crystal  symmetry  functional  remark  formation enthalpy [eV/atom]
tetragonal Ca4SbAs  P4/mmm  HSE06  -  -0.93
tetragonal CaNi2As2  I4/mmm  LDA  doubtful: it includes the strain energy of another functional's geometry  -0.73
tetragonal LuSc2InN4  P4/mmm  PBEsol  -  -1.44
hexagonal LaAuAs  P63/mmc  r²SCAN+D3(BJ)  -  -1.13